Computed values

Crystal; Symmetry; Theory; Remark; Total magnetic moment per atom [μ_B/atom]
BaIn4Sn; P6/mmm; r2SCAN meta-GGA; -; 0.00
NaAuIn2; Cmcm; r2SCAN+rVV10; -; 0.00
Ti₃Ni₁₆Ru₄P₆; C2; r2SCAN meta-GGA; -; 0.00
Rb₂Zn₂TeS₄; C2/m; r2SCAN+rVV10; -; 0.00
BiCuSn₄Te₆; P6₃; r2SCAN meta-GGA; -; 0.00
Hg3GeF6; C2/m; rev-vdW-DF2; -; 0.00
Nb₂TcB₂; P4/mbm; r2SCAN meta-GGA; -; 0.00
Rb2BeSiO4; F-43m; r2SCAN meta-GGA; -; 0.00
La₃SiBr₃; Pm3̄m; r2SCAN+rVV10; -; 0.00
Ba2GeBr; Pnma; r2SCAN+rVV10; -; 0.17
Li₂IrGa₃; P3̄m1; r2SCAN meta-GGA; -; 0.00
Ca3PdO4; C2/m; r2SCAN meta-GGA; -; 0.00
LaPtSb; P6₃mc; r2SCAN meta-GGA; -; 0.00
InC₂N₃; Pm; optB86b-vdW; -; 0.00
TiNbSbO₆; C2; r2SCAN meta-GGA; -; 0.00
NaPtSb; P6₃mc; r2SCAN+rVV10; -; 0.00
TlInI₂; Fm3̄m; HSE06+D3; -; 0.00
MgBe₂P₂; P3̄m1; HSE06 hybrid DFT; -; 0.00
1T-Sc₂CCl₂; -; rev-vdW-DF2; -; 0.00
ReAlSi; Pnma; r2SCAN meta-GGA; -; 0.00
Rb₂Li₂HfSe₄; C2/m; r2SCAN meta-GGA; -; 0.00
Li₂VO(P₂O₇); P2₁/c; r2SCAN+U; -; 0.00
BaCdSb₂; I4/mmm; r2SCAN meta-GGA; -; 0.00
ordered Cs₀.₅Rb₀.₅Cl; Fm3̄m; r2SCAN+rVV10; -; 0.00
Zr₅ZnSb₃; P6₃/mcm; r2SCAN meta-GGA; -; 0.00
CuGaSi₂As₄; Pc; r2SCAN meta-GGA; -; 0.00
Na2Sn2O3; R32; r2SCAN meta-GGA; -; 0.00
CsLaSnSe₄; P2₁; r2SCAN+rVV10; -; 0.00
potassium sodium hexafluorosilicate (KNaSiF₆); F4̄3m; r2SCAN+rVV10; -; 0.00
Tm₂MgGe₂; P4/mbm; r2SCAN meta-GGA; 4f moments left out; 0.00
aluminum vanadate (AlVO₄); Imma; r2SCAN meta-GGA; -; 0.00
Ba₂Zn₃Se; R3̄m; DFT (PBE); -; 0.00